DFT results

DFT (r2SCAN) run on MgIn2Ge (P4/mmm) finished: volume-specific absorption cross-section σ_abs/V of a small sphere in H₂O (400–700 nm) = 6.4 μm²/μm³, volume-specific absorption cross-section σ_abs/V of a small sphere in H₂O (700–1350 nm) = 1.4 μm²/μm³
r2SCAN+rVV10 run on CsMo₃Te₃ (P6₃/m) finished: volume-specific absorption cross-section σ_abs/V of a small sphere in H₂O (400–700 nm) = 6.8 μm²/μm³, volume-specific absorption cross-section σ_abs/V of a small sphere in H₂O (700–1350 nm) = 1.5 μm²/μm³
DFT (r2SCAN) run on Zr₁₂AlSn₃ (P4/mmm) finished: volume-specific absorption cross-section σ_abs/V of a small sphere in H₂O (400–700 nm) = 15 μm²/μm³, volume-specific absorption cross-section σ_abs/V of a small sphere in H₂O (700–1350 nm) = 4.6 μm²/μm³
DFT (r2SCAN) run on Y2RhCu2 (C2/m) finished: volume-specific absorption cross-section σ_abs/V of a small sphere in H₂O (400–700 nm) = 18 μm²/μm³, volume-specific absorption cross-section σ_abs/V of a small sphere in H₂O (700–1350 nm) = 5.7 μm²/μm³
DFT (r2SCAN) run on AgAl₄ (I4/m) finished: volume-specific absorption cross-section σ_abs/V of a small sphere in H₂O (400–700 nm) = 6.2 μm²/μm³, volume-specific absorption cross-section σ_abs/V of a small sphere in H₂O (700–1350 nm) = 1.5 μm²/μm³
DFT (r2SCAN) run on GdURu₂ (P4/mmm) finished: volume-specific absorption cross-section σ_abs/V of a small sphere in H₂O (400–700 nm) = 10 μm²/μm³, volume-specific absorption cross-section σ_abs/V of a small sphere in H₂O (700–1350 nm) = 4.6 μm²/μm³
DFT (r2SCAN) run on Sr₂PdAu₃Sn₄ (P4̄m2) finished: volume-specific absorption cross-section σ_abs/V of a small sphere in H₂O (400–700 nm) = 23 μm²/μm³, volume-specific absorption cross-section σ_abs/V of a small sphere in H₂O (700–1350 nm) = 5.8 μm²/μm³
DFT (r2SCAN) run on La₃Ni₂Cu₂Ge₂Si₂ (Immm) finished: volume-specific absorption cross-section σ_abs/V of a small sphere in H₂O (400–700 nm) = 18 μm²/μm³, volume-specific absorption cross-section σ_abs/V of a small sphere in H₂O (700–1350 nm) = 7.2 μm²/μm³
DFT (r2SCAN) run on ordered ZnGa₁.₇₅Al₀.₂₅ (P3̄m1) finished: volume-specific absorption cross-section σ_abs/V of a small sphere in H₂O (400–700 nm) = 3.9 μm²/μm³, volume-specific absorption cross-section σ_abs/V of a small sphere in H₂O (700–1350 nm) = 1.9 μm²/μm³
DFT (r2SCAN) run on B32 NaIn finished: volume-specific absorption cross-section σ_abs/V of a small sphere in H₂O (400–700 nm) = 8.8 μm²/μm³, volume-specific absorption cross-section σ_abs/V of a small sphere in H₂O (700–1350 nm) = 3.4 μm²/μm³
DFT (r2SCAN) run on BaIn₂Ga (Amm2) finished: volume-specific absorption cross-section σ_abs/V of a small sphere in H₂O (400–700 nm) = 13 μm²/μm³, volume-specific absorption cross-section σ_abs/V of a small sphere in H₂O (700–1350 nm) = 4.6 μm²/μm³
DFT (r2SCAN) run on V₆Mo₅Si (Immm) finished: volume-specific absorption cross-section σ_abs/V of a small sphere in H₂O (400–700 nm) = 9.4 μm²/μm³, volume-specific absorption cross-section σ_abs/V of a small sphere in H₂O (700–1350 nm) = 3.1 μm²/μm³
DFT (r2SCAN) run on Ta₈Nb₂Al (P1̄) finished: volume-specific absorption cross-section σ_abs/V of a small sphere in H₂O (400–700 nm) = 16 μm²/μm³, volume-specific absorption cross-section σ_abs/V of a small sphere in H₂O (700–1350 nm) = 3.9 μm²/μm³
DFT (r2SCAN) run on ordered LaNi₂Sb₁.₅As₀.₅ (P4̄m2) finished: volume-specific absorption cross-section σ_abs/V of a small sphere in H₂O (400–700 nm) = 17 μm²/μm³, volume-specific absorption cross-section σ_abs/V of a small sphere in H₂O (700–1350 nm) = 7.3 μm²/μm³
DFT (r2SCAN) run on ThPdAl (P6̄2m) finished: volume-specific absorption cross-section σ_abs/V of a small sphere in H₂O (400–700 nm) = 16 μm²/μm³, volume-specific absorption cross-section σ_abs/V of a small sphere in H₂O (700–1350 nm) = 4.0 μm²/μm³
DFT (r2SCAN) run on Zr₉Ta₄Pt (P6₃/mmc) finished: volume-specific absorption cross-section σ_abs/V of a small sphere in H₂O (400–700 nm) = 14 μm²/μm³, volume-specific absorption cross-section σ_abs/V of a small sphere in H₂O (700–1350 nm) = 4.0 μm²/μm³